cubic ordered Mg0.125Zn0.875Se (F-43m, cubic), Sn_Se, an ordered alloy, on the 16e site with 4 Zn neighbours at a mean 2.47 Å by DD-RSH-CAM (remark: a further charge may be stable) → highest stable charge 4 e, lowest stable charge -2 e
CuAu-I ordered InGaAs2 (P-4m2), Rh on Ga's site, net spin 1 μB at charge +1 and 2 μB at charge 0 by hybrid DFT (HSE06) (remark: the spin is unsure; such values missed their lab check) → emission width at 0 K (electron capture at charge +1) 0.11 eV
heavily germanium-doped AlSb (F-43m, 1.1×10²¹ dopant atoms/cm³ on 6.25% of the antimony sites), periodic array of neutral dopants, at the undoped r2SCAN+rVV10 lattice, no spin-orbit coupling by LAK on r2SCAN geometries (remark: not checked against measurements) → Fermi level below the valence band edge (undoped host with as many holes in jellium) 0.280 eV
the reactant complex of the gas-phase protolysis SiH2I2 + (CH3)2NNH2 → SiHI2NHN(CH3)2 + H2, singlet by ωB97X-D3(BJ) → entropy at 298 K and 1 bar relative to the separated reactants -172.2 J/(mol K), total Hirshfeld charge on the first reactant's atoms -0.21 e
amorphous InGaZnO_x (In/Ga/Zn molar ratio 5/1/6), Zn atom (bonded to 3 O and 1 H; to 4 O without the defect; 1.75 Å from the defect) at an O vacancy holding one H (charge +1; as H on metal; the missing O was bonded to 4 Zn; nearest metals Zn at 1.9 Å, Zn at 1.9 Å, Zn at 1.9 Å, Zn at 2.2 Å and Ga at 3.4 Å) by LAK on r2SCAN geometries (remark: such values missed their lab check; a learned potential made the glass) → quadrupole coupling C_Q of ⁶⁷Zn -21.2 MHz
reaction Ru(CH2CHCHCH2)(PhEt)* → Ru(CH2CHCHCH2)* + PhEt* on Ru(10-15) precovered with 11.8 H per nm², 1.69 nm² cell, PhEt: ethylbenzene by r2SCAN+rVV10//rev-vdW-DF2 (remark: the same calculation in rev-vdW-DF2 missed its lab check on clean surfaces' barriers; the clean surface's value is doubtful) → energy of the transition state less that on the clean surface, both relative to the gas 1.64 eV
perovskite CaTiO3 with 1 Bi and 1 Na both substituting for Ca per 8 formula units, lowest arrangement found, stress-free, space group Pm, pseudocubic axes a ≤ b ≤ c, single domain at 0 K and fixed strain by DFT-PBEsol (remark: the same calculation in r2SCAN+rVV10 missed its lab check; the perovskite cell's tilts and polarity may come from its cation order; the cell is polar, so this may be a frozen ferroelectric's response; r2SCAN+rVV10 overestimates undoped CaTiO3's permittivity) → permittivity between fields of ±1 MV/cm (along a) 197, polarization induced by 1 MV/cm (along a) 17.32 μC/cm², energy density stored at 1 MV/cm (along a) 6.67 J/cm³
LaAlO3 with an amorphous structure, reaction La-O + H2 → La-H + H-O of one molecule with one La-O bond, at one 2.22 Å bond picked for a low product, with the attacked La bonded to 6 O, and the leaving O to 3 La at angles of 118° and 127° to the bond by r2SCAN+rVV10 (remark: not checked against measurements; a learned potential made the glass; the search is unsure in glasses with a metal) → energy of the molecule beside the bond before it reacts (relative to the free gas and the empty glass) 0.06 eV
polar orthorhombic (Pca21) Hf0.5Zr0.5O2 with Mg on 3.12% of the cation sites and compensating vacancies on 1.56% of the O sites, clamped to the polar phase's (001) plane at +1% biaxial strain, in its own lowest orientation, one quasi-random Zr16Hf15MgO63 cell by HSE06 on r2SCAN+rVV10 geometries (remark: not checked against measurements) → energy relative to the polar Pca21 film -4.4 meV per formula unit
reaction Ir(C2H4)2(acac)* → Ir(C2H4)(acac)* + C2H4* on Ir(111) precovered with 5.6 CO per nm², 1.61 nm² cell, acac: acetylacetonate by harmonic transition-state theory on RPBE//rev-vdW-DF2 (remark: may be too fast, as any rise to the separated fragments isn't counted) → log10 of the reaction probability per collision from the gas (300 °C, if the layer doesn't block it) -32.9
amorphous MgAl2O4, reaction Mg-O + HF → Mg-F + H-O of one molecule with one Mg-O bond, at one 2.2 Å bond picked as typical, with the attacked Mg bonded to 5 O, and the leaving O to 2 Al and 2 Mg at angles of 90°, 95° and 106° to the bond by PBE0-D3(BJ) on r2SCAN+rVV10 geometries (remark: a learned potential made the glass) → theoretical gap of the cell at Γ (before the molecule comes) 6.05 eV
atomic P adsorbed on Al/Cu-terminated η2-CuAl(001) (axes b < c < a) by r2SCAN+rVV10//rev-vdW-DF2 (remark: the same calculation in rev-vdW-DF2 missed its lab check) → formation energy (against PH3(g) and H2(g)) -1.37 eV
non-crystalline Ga-Zn oxide of metal composition Ga:Zn = 1:2, Ga atom (bonded to 4 O; 3.24 Å from the defect) at interstitial H (charge -1; as H on metal; nearest metals Ga at 1.6 Å, Zn at 2.9 Å, Zn at 3.1 Å, Ga at 3.2 Å and Zn at 3.4 Å) by DFT (r2SCAN) (remark: not checked against measurements; a learned potential made the glass; usually not the lowest form at this charge; without the cell's charged background, about 0.2 eV higher per unit of positive charge; with the core hole its sign may differ) → initial-state Ga 1s binding-energy shift (relative to its element's mean in the defect-free film) -0.09 eV, initial-state Ga 1s binding-energy shift (relative to the same atom without the defect) -0.11 eV
amorphous In-Ga-Zn oxide (In:Ga:Zn = 2:3:1), O atom (bonded to 2 In and 1 Ga; 3.83 Å from the defect) at an O vacancy holding one H (charge -1; as H on metal; the missing O was bonded to 3 In; nearest metals In at 1.8 Å, In at 2.3 Å, In at 2.5 Å, Zn at 2.9 Å and Ga at 3.0 Å) by HSE06 on r2SCAN geometries (remark: such values missed their lab check; a learned potential made the glass; metals trap two of the electrons, and in HSE06 such forms are almost never as stable as charge +1) → quadrupole coupling C_Q of ¹⁷O 5.30 MHz
alpha-alumina (R-3c, rhombohedral), nearest-neighbor Cl_O–F_O pair, charge -2, atom: F with 3 Al at 1.78 to 2.25 Å and 2 O at 2.09 to 2.17 Å, part of the defect by DFT (r2SCAN) (remark: leaves out electrons in basins with no nucleus) → Bader charge of F (ground state) -0.95 e
sinoite (disilicon dinitride oxide), Bi_Si, charge -2, spin 1/2, about C1 symmetry, nucleus: O with 1 Si at 1.60 Å and 1 Bi at 2.08 Å, 2.08 Å from the atom with the most spin by PBEsol on HSE06 geometries (remark: this charge is never the stable one) → isotropic ¹⁷O hyperfine coupling a 0.22 MHz, axial ¹⁷O hyperfine coupling b (A∥ = a + 2b) -5.61 MHz, quadrupole coupling eQVzz/h of ¹⁷O 3.74 MHz, net spin on the atom (in its Voronoi cell) 0.036 electrons